DFT results

4H-SiC, $\mathrm{W_{C}}$ center, 4H, neutral W_C(h), relaxed off-center, W_i–V_C-like
functional: PBEsol (partly with r²SCAN force constants) + T-matrix
remark: not checked against measurements; from a small supercell, whose images affect the defect strongly
resonant phonon-scattering frequency: 3.5 THz